DFT results

With r2SCAN, we obtain for SnPtTi6 [Pm-3, #200] an E_form of -0.51 eV/atom.

Calculations on HfCdN2 [R-3m, #166] with GAM yield an E_form of -0.24 eV/atom.

Calculations on NiScSi [P-62m, #189] with HSE06 (remark: doubtful: it includes the strain energy of another functional's geometry) yield an E_form of -0.85 eV/atom.

With r2SCAN+D3(BJ), we obtain for Ti3S3SeTe2 [P31m] an E_form of -1.30 eV/atom.

With PBEsol, we obtain for MgSc2O4 [Imma] an E_form of -3.32 eV/atom.

With MACE-MPA-0 (machine-learned potential), we obtain for GaAuV4 [Cmmm, #65] an E_form of -0.07 eV/atom.

Calculations on GaIn3As4 [R3m, #160] with HSE06 (remark: doubtful: it includes the strain energy of another functional's geometry) yield an E_form of -0.36 eV/atom.

With LDA, we obtain for AlTlBa2O5 [Imma, #74] (remark: doubtful: it includes the strain energy of another functional's geometry) an E_form of -2.63 eV/atom.

With LDA, we obtain for TiZnY2O6 [R-3, #148] an E_form of -3.35 eV/atom.

Calculations on RbBiS2 [R-3m] with vdW-DF2 yield an E_form of -1.08 eV/atom.

With LAK, we obtain for AuGaS2 [R-3m] (remark: doubtful: it includes the strain energy of another functional's geometry) an E_form of -0.60 eV/atom.

With PBEsol, we obtain for SnIn2CdO6 [R-3, #148] an E_form of -1.49 eV/atom.